TaRu (space group P4/mmm) by WC → calculated band gap E_g 0.00 eV